DFT results

DFT (PBE) predicts that molybdenum has a density of states within about 0.2 eV of the Fermi level of 0.631 states/eV per atom and a mean Fermi velocity of 7.718 10⁵ m/s.